Calculated properties

With DFT-HSE06, we obtain for Rb2V3Cl8 (C2/m) a largest magnitude of the magnetisation integrated over one V-centred atomic sphere of 2.50 μB. Calculations on Au2BaBi2 (P2_1/m) with r2SCAN+rVV10 yield a 450 nm reflectance of 51 %, a 550 nm reflectance of 47 %, a 633 nm reflectance of 49 % and a 650 nm reflectance of 50 %. Calculations on Ba2HO22P6V3 (P-1) with r2SCAN+U yield a magnetic moment per atom of 0.18 μB per atom. Calculations on Co2Ga3Rh (P4/mmm) with DFT-r2SCAN yield a C11 of 277 GPa, a C12 of 149 GPa, a C13 of 145 GPa, a C33 of 320 GPa, a C44 of 107 GPa and a C66 of 111 GPa. Calculations on In2MgTi (P4/mmm) with DFT-r2SCAN yield a Vzz at the Mg nucleus of -0.09 ×10²¹ V/m², an EFG asymmetry parameter η at the Mg site of 0.99, a Mg NQCC (absolute value) of 0.439 MHz, a frequency of the uppermost Mg NQR line of 0.116 MHz, a Vzz at the Ti nucleus of -2.54 ×10²¹ V/m² and an EFG asymmetry parameter η at the Ti site of 0.39. With DFT-r2SCAN, we obtain for Cu5Ni4 (I4/mmm) a local magnetic moment on Ni of 0.46 μB. Calculations on AlCo3U2 (P6_3/mmc) with DFT-r2SCAN yield an incompressibility of 148 GPa. Calculations on CaCr2(P2O7)2 (P1) with r2SCAN+U yield an electron effective mass of 3.10 m_0. With DFT-r2SCAN, we obtain for Ra2CmTaO6 (Fm-3m) an energy above hull (E_hull) of 0.0 meV per atom, a cohesive energy per atom of 6.47 eV/atom, a crystallographic density Dx of 9.98 g/cm3, a total magnetization of 7 μB per formula unit and a SOC-corrected formation energy of -3.286 eV/atom. With DFT-r2SCAN, we obtain for Co5Si (Cmmm) a calculated energy band gap of 0.00 eV. With DFT-r2SCAN, we obtain for In12La2Pd7 (P-6) an average Bader volume of La of 24.4 Å³, an average Bader volume of Pd of 22.1 Å³ and an average Bader volume of In of 20.4 Å³. Calculations on Ag6LaZn2 (P4/mmm) with DFT-r2SCAN yield an average Bader volume of La of 23.6 Å³, an average Bader volume of Ag of 19.1 Å³ and an average Bader volume of Zn of 17.4 Å³.